formula; symmetry; case; theory; remark; result
ReTa8; #139; -; MS-PBEl; -; density of states within about 0.2 eV of the Fermi level 1.040 states/eV per atom
Ru3V2; #139; -; TPSS; -; density of states within about 0.2 eV of the Fermi level 0.832 states/eV per atom
RhPdMg4; #65; -; DFT (PBEsol); -; density of states within about 0.2 eV of the Fermi level 0.397 states/eV per atom
VCo3; Pm-3m; +2.4% biaxial strain in the (001) plane, other dimensions held; DFT-LDA; -; "density of states within about 0.2 eV of the Fermi level 0.935 states/eV per atom; mean Fermi velocity 2.658 10⁵ m/s; energy relative to the unstrained cell 22.88 meV/atom; mean in-plane stress, positive in tension 14.49 GPa"
CoFe3; #71; +4.5% biaxial strain parallel to (010), zero out-of-plane strain; r2SCAN meta-GGA; -; "density of states within about 0.2 eV of the Fermi level 0.405 states/eV per atom; mean Fermi velocity 5.275 10⁵ m/s; spin polarisation near the Fermi level -32.52 %; largest spin moment on one atom 2.995 μB; energy relative to the unstrained cell 53.86 meV/atom; mean in-plane stress, positive in tension 14.92 GPa"
TiTa2Si2C5; #156; pressurized to 20 GPa; OFR2; -; density of states within about 0.2 eV of the Fermi level 0.366 states/eV per atom
GaTi2C MAX phase; #194; under uniaxial strain of -1.2% in the [0001] direction; DFT-LDA; -; density of states within about 0.2 eV of the Fermi level 0.356 states/eV per atom
Ga2Pt3Mg3; #71; -; DFT (PBEsol); -; density of states within about 0.2 eV of the Fermi level 0.281 states/eV per atom
Sn; #166; -; optB86b-vdW; -; "density of states within about 0.2 eV of the Fermi level 0.548 states/eV per atom; mean Fermi velocity 12.30 10⁵ m/s"
ZrHfB4; #191; -3% biaxial strain parallel to (10-10), zero out-of-plane strain; HSE06 hybrid DFT; -; "density of states within about 0.2 eV of the Fermi level 0.087 states/eV per atom; energy relative to the unstrained cell 40.77 meV/atom; mean in-plane stress, positive in tension -23.19 GPa"
B11 AuTi; #129; +1% (001) biaxial strain; rSCAN; -; "density of states within about 0.2 eV of the Fermi level 0.510 states/eV per atom; mean Fermi velocity 4.091 10⁵ m/s; energy relative to the unstrained cell 1.773 meV/atom; mean in-plane stress, positive in tension 1.806 GPa"
Pd4Ag5; C2/m; -; HSEsol; -; density of states within about 0.2 eV of the Fermi level 0.208 states/eV per atom
CdPd2; #194; -; DFT (PBEsol); -; "density of states within about 0.2 eV of the Fermi level 0.347 states/eV per atom; shear modulus (Hill average) 30.17 GPa; Young's modulus (Hill average) 84.85 GPa; elastic constant C11 231.0 GPa; elastic constant C12 156.4 GPa; elastic constant C13 67.90 GPa"
Ti; P6/mmm; +0.5% uniaxial strain along [0001]; WC; doubtful: the average over energy may be far from the value at the Fermi level itself, and can even change the other way; density of states within about 0.2 eV of the Fermi level 1.020 states/eV per atom
Co2BaH6; #191; -; DFT (PBEsol); -; "density of states within about 0.2 eV of the Fermi level 0.318 states/eV per atom; spin polarisation near the Fermi level -53.05 %; largest spin moment on one atom 1.099 μB"
Fe2SrSe4; #87; +2.4% biaxial strain parallel to (001), zero out-of-plane strain; HSE06 hybrid DFT; -; "density of states within about 0.2 eV of the Fermi level 0.242 states/eV per atom; spin polarisation near the Fermi level 100 %; largest spin moment on one atom 2.880 μB"